Calculated properties

Q: What does r2SCAN-D4//ωB97X-D3(BJ) give for cleavage of the SiH₃–vinyl bond upon electron attachment to the isolated molecule to give the SiH₃⁻ anion and C₂H₃ (remark: not checked against measurements)?
A: The thermodynamic threshold energy at 0 K is 2.48 eV.

Q: What does ωB97M-V//ωB97X-D3(BJ) give for the gas-phase dissociative electron attachment e⁻ + SnMe2(OH)2 → SnMe(OH)2 + CH3⁻ (remark: not checked against measurements)?
A: The thermodynamic threshold energy at 0 K is 2.85 eV.

Q: What does r2SCAN-D4//ωB97X-D3(BJ) give for the gas-phase dissociative electron attachment e⁻ + SiF2(OEt) → SiF(OEt) + F⁻ (remark: not checked against measurements)?
A: The thermodynamic threshold energy at 0 K is 1.48 eV.

Task: estimate the ωB97M-V//ωB97X-D3(BJ) result for ion-pair dissociation of gaseous Ir(OAc) into Ir⁺ and OAc⁻ by electron impact (remark: not checked against measurements; a ground state's spin is unsure).
Answer: thermodynamic threshold energy at 0 K 8.90 eV